Calculated properties

Au4InSb3(10-10) surface in P-6m2, No. 187 / r2SCAN+rVV10 / surface formation energy 0.7 J/m²
Gd6RuBi2 in P-62m, (0001) surface / r²SCAN / surface formation energy 1.0 J/m²
Ta3MnFe8(01-12) surface in R3m, No. 160 / r²SCAN / surface formation energy 2.8 J/m²
Ta5Mo(110) surface in P4/mmm, No. 123 / r²SCAN / surface formation energy 2.6 J/m²
Ta3Ga2 in P4/mbm, (310) surface / r²SCAN / surface formation energy 2.6 J/m²
cubic pyrochlore Cd2Nb2O7(110) surface / r²SCAN / surface formation energy 1.2 J/m²
Y4PtAl in F-43m, (100) surface / r²SCAN / surface formation energy 1.2 J/m²
Nb8Re(110) surface in I4/mmm, No. 139 / r²SCAN / surface formation energy 2.3 J/m²
Cu5Sn(310) surface in C2/m, No. 12 / r²SCAN / surface formation energy 1.1 J/m²
Ba11Mg8Bi14 in C2/m, (001) surface / r²SCAN / surface formation energy 0.6 J/m²
CaY3In4(01-15) surface in R-3m, No. 166 / r2SCAN+rVV10 / surface formation energy 1.1 J/m²
Ag2CuAsSe4 in I-4, (114) surface / r²SCAN / surface formation energy 0.3 J/m²
Li3Pd4Sb in I4/mmm, (103) surface / r²SCAN / surface formation energy 1.1 J/m²
Nb3Pd(010) surface in Cmmm, No. 65 / PBEsol / surface formation energy 2.4 J/m²
Pb2P2S6(010) surface in P21/c, No. 14 / r2SCAN+rVV10 / surface formation energy 0.3 J/m²
Mn6CoRu in Cmmm, (111) surface / r²SCAN / surface formation energy 2.2 J/m²